DFT results

monoclinic Ge3Se4Sn [No. 6]; r²SCAN+rVV10; enthalpy of formation: -0.3 eV per atom